First-principles data

ScNb3Al12 (P4mm) by MACE-MPA-0 (machine-learned potential) → volume 16 Å³/atom